Calculated properties

amorphous mixed oxide of indium, gallium and zinc in the atomic proportions 1:3:6, O atom (bonded to 1 In, 2 Ga and 1 Zn; 2.58 Å from the defect) at an O vacancy (charge 0; the missing O was bonded to 1 Ga and 3 Zn; nearest metals Zn at 1.7 Å, Zn at 1.7 Å, Zn at 1.9 Å, Ga at 2.1 Å and Ga at 3.3 Å)
functional: HSE06 on r2SCAN geometries
remark: such values missed their lab check; a learned potential made the glass
oxygen-17 quadrupolar coupling C_Q: 4.83 MHz

4H-SiC(0001) surface with one OH bonded to each topmost Si atom, F atom (in CHF2; bonded to C; one of 2 alike) of reacted CF2 (turned into CHF2 (with H from the slab, on O)), coverage 1.02 per nm²
functional: HSE06 ΔSCF on r2SCAN+rVV10 geometries
remark: an idealized termination; other products may be lower
BE(F 1s) relative to E_vac of the surface prior to adsorption (single-line experimental calibration): 691.86 eV

bond-breaking step MoCl4* → MoCl3* + Cl* on oxygen-precovered molybdenum (321), 10.8 O nm⁻², 1.11 nm² cell
functional: RPBE//rev-vdW-DF2
remark: the layer rearranges into a higher form than its reference, and a lower one may exist; it may split as it lands
ETS − EIS, with the adsorbed reactant as initial state: 0.37 eV

surface reaction Ni(CH2CHCH2)2(ads) → Ni(CH2CHCH2)(CH2CHCH)(ads) + H(ads) on Al/Ni-terminated NiAl(110) initially covered with CH2CHCH2 at 2.1 per nm², 0.94 nm² cell
functional: harmonic transition-state theory on r2SCAN+rVV10//rev-vdW-DF2
remark: the same calculation in rev-vdW-DF2 missed its lab check on clean surfaces' barriers; may be too fast, as any rise to the separated fragments isn't counted
log10 of the forward rate coefficient in s⁻¹ at 200 °C: 6.9
log10 of the forward rate coefficient in s⁻¹ at 300 °C: 8.2
log10 of the forward rate coefficient in s⁻¹ at 400 °C: 9.1

gaseous RuCl2(CO), name: carbonyldichlororuthenium
functional: G0W0@ωB97X-D3(BJ)//ωB97X-D3(BJ)
remark: not checked against measurements
binding energy of occupied level 13 counted down from the HOMO, degenerate levels counted once: 13.8 eV
binding energy of occupied level 14 counted down from the HOMO, degenerate levels counted once: 14.3 eV
binding energy of occupied level 15 counted down from the HOMO, degenerate levels counted once: 17.0 eV
binding energy of occupied level 16 counted down from the HOMO, degenerate levels counted once: 17.1 eV
binding energy of occupied level 17 counted down from the HOMO, degenerate levels counted once: 20.0 eV
binding energy of occupied level 18 counted down from the HOMO, degenerate levels counted once: 24.5 eV

polar orthorhombic hafnium oxide [Pca2_1, No. 29], complex formed by a Ta atom occupying a Hf lattice site and a Zr atom occupying a Hf lattice site (Ta_Hf–Zr_Hf), charge -1, spin 1, about C1 symmetry, nucleus: O with 1 Hf at 2.01 Å, 1 Zr at 2.08 Å and 1 Ta at 2.16 Å, 2.16 Å from the atom with the most spin
functional: DD-PBE0 on HSE06 geometries
remark: the electron may be partly the host's own
isotropic ¹⁷O hyperfine constant A_iso: 1.21 MHz
uniaxial hyperfine constant b of the oxygen-17 nucleus (A∥ = a + 2b): 1.38 MHz
¹⁷O nuclear quadrupole coupling e²Qq/h: 1.83 MHz
site spin magnetisation (Voronoi-cell integration): 0.071 electrons

ordered Ga0.5Al0.5Sb [P-4m2, No. 115], Ni atom occupying a Ga lattice site (Ni_Ga), an ordered alloy
functional: HSE06
shortest Ni–Sb bond length, q = 0: 2.55 Å
off-center displacement of Ni (charge state 0): 0.12 Å
shortest Ni–Sb bond length, q = -1: 2.57 Å
off-center displacement of Ni (charge state -1): 0.13 Å
shortest Ni–Sb bond length, q = -2: 2.53 Å
off-center displacement of Ni (charge state -2): 0.08 Å

amorphous Ga-Zn oxide (Ga:Zn = 1:2), O atom (bonded to 1 Ga and 3 Zn at 1.83 to 2.26 Å), defect-free, quenched sample 4
functional: r2SCAN with semicore states
remark: such values missed their lab check; a learned potential made the glass; the sign means little, as η is near 1
oxygen-17 quadrupolar coupling C_Q: 3.76 MHz

HfZrO4 [Pc], Al on Zr's site next to Y on Zr's site, polar orthorhombic phase, Hf and Zr in alternate (001) planes, charge -1, spin 1/2, about C1 symmetry, nucleus: Hf with 7 O at 2.06 to 2.32 Å, 3.58 Å from the atom with the most spin
functional: HSE06
remark: this charge is never the stable one
site spin magnetisation (Voronoi-cell integration): -0.001 electrons
atomic d spin population ρd (PAW sphere): -0.001 electrons

hydroxylated α-Al2O3(1-102), with 4.1 terminal OH and 4.1 bridging OH per nm², surface Al atom (bonded to 5 O, and to S of the adsorbate; 1.6 Å below the adsorbate-free surface's top heavy atom) beside intact adsorbed EtSH, coverage 0.82 per nm²
functional: PBEsol ΔSCF on r2SCAN+rVV10 geometries
remark: its lab check passed, but had no case like this; its calibration, in a metal, may not carry over; at best metastable, as a reacted form is lower
BE(Al 2p3/2) relative to E_vac of the surface prior to adsorption (single-line experimental calibration): 78.77 eV

heavily O-doped GaAlAs2 (P-4m2) with 3.12% substitution on the As sublattice (6.8×10²⁰ cm⁻³), ordered alloy, periodic array of neutral dopants, at the undoped r2SCAN lattice, site symmetry m, no spin-orbit coupling
functional: r2SCAN
remark: not checked against measurements; another form is close in energy, and other methods may prefer it; the conduction band edge is ill-defined
doping-induced shift of the lowest sublevel of the split conduction band edge (majority spin): -0.997 eV
spectral weight carried by the lowest component of the split majority-spin conduction band edge: 11 %
shift ΔE of the second-lowest CBM-derived majority-spin level upon doping: -0.037 eV
share of spectral weight in the second-lowest sublevel of the split CBM, majority spin: 38 %
shift on doping of the third-lowest level of the split conduction band edge (majority spin): 0.066 eV
majority-spin spectral weight of the third-lowest split conduction-band-edge level: 24 %

Si dangling bond (Ge, O, Si back bonds) near the interface in HfO2/SiO2/Si0.5Ge0.5(001) strained to match Si, 0.7 Å into the Si0.5Ge0.5 from interface 1, the upper (001) face of Si0.5Ge0.5 against SiO2, total charge 0, reaction: Si-H → H in one of that atom's back bonds
functional: HISS
remark: one path at one site in one model; the same calculation in HSE06 missed its lab check
forward reaction barrier: 2.41 eV

bare h-La2O3(0001), surface O atom (bonded to O and 4 La; 2.2 Å below the adsorbate-free surface's top heavy atom) beside reacted ClF3 (split into ClF (on La) and 2 × F (on La)), coverage 0.83 per nm²
functional: r2SCAN ΔSCF on r2SCAN+rVV10 geometries
remark: its lab check passed, but had no case like this; other products may be lower; a little less sure, as it converged slowly
BE(O 1s) relative to E_vac of the surface prior to adsorption (single-line experimental calibration): 536.17 eV

indium substituting for hafnium near the interface of amorphous HfO2 on amorphous InGaZn4O7, 2.6 Å into the amorphous HfO2 from interface 1, at a site bonded to 7 O
functional: HSE06
remark: one site in one model; a metastable level; involves a charge at which the stack's own anions bond to each other; this method missed its lab check; includes rebonding
mass-weighted atomic displacement on charge capture or emission, ΔQ (+1/0): 6.5 amu^½ Å

C on Si's site with added H near the interface of nitrided SiO2 on the polar faces of 4H-SiC, 5.8 Å into the 4H-SiC from interface 1, the Si face, (0001), of 4H-SiC against nitrided SiO2
functional: HISS
remark: one site in one model; the same calculation in HSE06 missed its lab check
+1/0 CTL referenced to the 4H-SiC VBM: 1.67 eV
0/-1 CTL referenced to the 4H-SiC VBM: 3.15 eV

aqueous-phase scission of the silicon–germanium bond in SiF3-Ge(GeH3)3 (a molecular model for SiGe) by the HF2⁻ ion, 3 further explicit waters, etchant at 1 mol/L, associative path
functional: LC-ωPBE-D3(BJ)/SMD//B3LYP-D4
remark: this method missed its lab check; no saddle was found, so a constrained structure stands in for it
Gibbs free energy of the first transition state (Si-F bond formation) relative to the separated reactants at 25 °C: 34.2 kJ mol⁻¹

Ni2Al3 [P-3m1], Cd migration by the vacancy mechanism, on Al's site, paired with a vacancy of Al
functional: RPBE on r2SCAN geometries
remark: the same calculation in r2SCAN missed its lab check; an upper bound
Q at fixed vacancy concentration: 0.65 eV

indium gallium oxide (amorphous, 1 In per 2 Ga), In atom (bonded to 6 O; 3.90 Å from the defect) at an O vacancy holding one H (charge -1; as H on metal; the missing O was bonded to 3 Ga; nearest metals Ga at 1.6 Å, In at 2.2 Å, Ga at 2.3 Å, Ga at 2.9 Å and Ga at 3.4 Å)
functional: LAK on r2SCAN geometries
remark: such values missed their lab check, which had only other elements; a learned potential made the glass; metals trap two of the electrons, and in HSE06 such forms are almost never as stable as charge +1
C_Q (e²qQ/h) of ¹¹⁵In: -142 MHz

I* + NH3* → HI* + NH2* on Si-terminated Mo5Si3(110)
functional: optB88-vdW//rev-vdW-DF2
remark: not checked against measurements
reaction energy for separately adsorbed reactants and products: 1.16 eV

indium zinc oxide (amorphous, 1 In per 2 Zn), O atom (bonded to 1 In and 3 Zn at 1.94 to 2.15 Å), defect-free, quenched sample 3
functional: r2SCAN with semicore states
remark: such values missed their lab check; a learned potential made the glass
oxygen-17 quadrupolar coupling C_Q: -2.34 MHz

H-terminated Ge(001)-(2×1), reaction Cl(g) + H* → HCl(g) (abstraction by a radical) at a surface Sn atom next to Ge, 2.56 nm² cell
functional: rev-vdW-DF2//r2SCAN+rVV10
remark: r2SCAN+rVV10 missed its lab check on barriers; no saddle was found
overall activation energy, largest rise from any state to a later one, with desorption included: 0.17 eV

amorphous GeSe, reaction Ge-Se + H2 → Ge-H + H-Se of one molecule with one Ge-Se bond, at one 2.48 Å bond picked for a low transition state, with the attacked Ge bonded to 2 Se and 2 Ge, and the leaving Se to 2 Ge at an angle of 86° to the bond
functional: r2SCAN on r2SCAN+rVV10 geometries
remark: the same calculation in r2SCAN+rVV10 missed its lab check on reaction energies; a learned potential made the glass; other bonds change too
ΔE_rxn (vs. free molecule + empty glass, negative = favourable): 0.47 eV

Ru substituting for Al at the coincidence interface of NiAl(110) with N-terminated wurtzite AlN(000-1), one solute atom per 0.93 nm², matched at 8:11 surface cells, rotated by 12.4°, AlN strained by 3.7% and -2.7%
functional: r2SCAN
remark: not checked against measurements; an idealized interface, with no sites tried inside the AlN
E_seg at the most stable segregation site, relative to a substitutional site in bulk NiAl (negative if bound): -0.75 eV

zinc substituting for hafnium near the interface of amorphous HfO2 on amorphous InGa3Zn2O8, 2.5 Å into the amorphous HfO2 from interface 2, at a site bonded to 6 O
functional: HSE06
remark: one site in one model
total spin moment in charge state 0: 0.00 Bohr magnetons
nearest-neighbour distance of the Zn atom (Zn–O), q = 0: 1.939 Å
q_IAO(Zn), charge state 0: 1.53 e

complex of one oxygen vacancy and 2 hydrogen atoms near the a-La2O3/a-HfO2 interface, 0.5 Å into the amorphous HfO2 from interface 1
functional: r2SCAN
remark: one site in one model; a metastable level in HSE06; its depth differs with its charge; the same calculation in HSE06 missed its lab check
thermodynamic transition level ε(+1/0) relative to the valence band maximum of amorphous La2O3: 1.03 eV

ZnSe (space group F-43m) doped with 6.9×10²⁰ cm⁻³ Na occupying 3.12% of the Zn sublattice, periodic array of neutral dopants, at the undoped r2SCAN lattice, no spin-orbit coupling
functional: r2SCAN
remark: not checked against measurements
band velocity renormalization v/v_undoped at the Fermi surface (corrected for Brillouin-zone folding): 0.89
unfolded-band spectral weight at kF: 84 %
Na band character at EF: 0.3 %
projection of the pristine host band onto the atom the dopant replaces, at the Fermi surface: 0.7 %

gas-phase abstraction Mo((CH3)3CN)2Cl2 + SiCl3 → Mo((CH3)3CN)2Cl + SiCl4
functional: transition-state theory with Eckart tunneling on ωB97M-V//ωB97X-D3(BJ)
remark: not checked against measurements; overstated, as the saddle lies below the reactants
log₁₀ of the rate coefficient in cm³ molecule⁻¹ s⁻¹ at 100 °C in the high-pressure limit: -16.4
log₁₀ of the rate coefficient in cm³ molecule⁻¹ s⁻¹ at 200 °C in the high-pressure limit: -16.3
log₁₀ of the rate coefficient in cm³ molecule⁻¹ s⁻¹ at 300 °C in the high-pressure limit: -16.2
log₁₀ of the rate coefficient in cm³ molecule⁻¹ s⁻¹ at 400 °C in the high-pressure limit: -16.2

bare TiSi2 (001) substrate (C54 phase), C atom (in C6H18N3Ti; bonded to 3 H and N; 2.9 Å above the adsorbate-free surface's top heavy atom) of reacted TiCp(NMe2)3 (split into C6H18N3Ti (on Si and Ti) and C5H5 (on Ti)), coverage 0.64 per nm²
functional: PBEsol ΔSCF on r2SCAN+rVV10 geometries
remark: its lab check passed, but had no case like this; the thin slab distorts; the surface is metastable, as it has a lower form; other products may be lower
C 1s BE (vs. EF, one-point calibration to experiment): 285.93 eV

gaseous MgCl(NH2), name: amidochloromagnesium
functional: G0W0@ωB97X-D3(BJ)//ωB97X-D3(BJ)
remark: not checked against measurements
binding energy of occupied level 2 counted down from the HOMO, degenerate levels counted once: 11.5 eV
binding energy of occupied level 3 counted down from the HOMO, degenerate levels counted once: 12.3 eV
binding energy of occupied level 4 counted down from the HOMO, degenerate levels counted once: 13.2 eV
binding energy of occupied level 5 counted down from the HOMO, degenerate levels counted once: 15.7 eV
binding energy of occupied level 6 counted down from the HOMO, degenerate levels counted once: 24.0 eV
binding energy of occupied level 7 counted down from the HOMO, degenerate levels counted once: 25.5 eV

tungsten disilicide [I4/mmm, No. 139], Rh dissolved, rich limits set by the pure elements or spontaneous vacancies, ignoring other compounds
functional: RPBE on r2SCAN geometries
remark: the same calculation in r2SCAN missed its lab check; may not be converged with the cell's size; this route is in doubt
activation energy for W-vacancy-mediated diffusion at equilibrium under W-rich conditions, referenced to the most stable site: 8.91 eV
Q (V_Si mechanism, equilibrium, W-rich, from the most stable site): 2.56 eV
Q (V_W mechanism, equilibrium, Si-rich, from the most stable site): 8.00 eV
activation energy for Si-vacancy-mediated diffusion at equilibrium under Si-rich conditions, referenced to the most stable site: 4.38 eV

gas-phase ligand exchange Cu(hfac)(cod) + BH3 → CuH(cod) + BH2OC(CF3)(CHC(CF3)(O)), cod: 1,5-cyclooctadiene, hfac: hexafluoroacetylacetonate
functional: ωB97X-D3(BJ)
entropy of reaction at 298 K and 1 bar: 39.6 J/(mol K)
zero-point energy correction to the reaction enthalpy: 8.1 kJ mol⁻¹

otherwise H-terminated Ge(001)-(2×1), reaction CH3* + H* → CH4(g) (recombinative desorption) at facing atoms of two dimer rows (Ge-CH3 and Ge-H), 2.56 nm² cell
functional: transition-state theory on HSE06-D3(BJ)//r2SCAN+rVV10 with a ωB97M-V cluster correction
remark: r2SCAN+rVV10 missed its lab check on barriers
base-10 logarithm of the barrier-crossing rate constant in s⁻¹ at 300 °C: -12.4
base-10 logarithm of the barrier-crossing rate constant in s⁻¹ at 400 °C: -8.6
base-10 logarithm of the barrier-crossing rate constant in s⁻¹ at 500 °C: -5.8